Calculated properties

Compound	Symmetry	Case	Functional	Ionization potential (IP) [eV]
GaAl2N3	-	(010) thin film, film thickness ~14 Å, {110}-oriented with respect to the parent cubic axes, B in place of the outermost Al	PBEsol	5.82
Ga2TeS	-	sheet	r2SCAN	5.74
P	P-3m1	sheet, 2 layers	r2SCAN+D3(BJ)	5.87
Rb2LiVS4	Fddd	(010) surface, 9.8 Å film	LDA	4.94
MgCd4S5(100) slab	I-4m2	8.2 Å thick film	PBEsol	6.07
MgCd3S2Te2	Cm	(010) surface, 8.7 Å film	r2SCAN	5.95
ScInSe2(11-20) slab	R-3m	7.7 Å thick film	HSE06	4.88
PdZnF6(11-20) slab	R-3	10.0 Å thick film	HISS	11.40
La2AuP2O(110) slab	C2/m	4.0 Å thick film	vdW-DF-C09	4.11
FrZnBi(11-20) slab	P-6m2	11.7 Å thick film	r2SCAN	3.45
Ti2V2GaS8(110) slab	Imm2	4.8 Å thick film	HSE06	6.12
GeSi5	P21/m	(010) surface, 3.9 Å film, hydrogen-capped	r2SCAN	5.22
HNiOCl(11-20) slab	P6_3mc	6.6 Å thick film	HISS	8.46
NaNpCO5(100) slab	Pmn2_1	4.9 Å thick film	PBEsol	3.41
CaO4Cl2	Ccce	atomically thin sheet, layer count 1	r2SCAN+D3(BJ)	5.08
CsNa2H2F(010) slab	Immm	11.5 Å thick film	HISS+SOC	4.80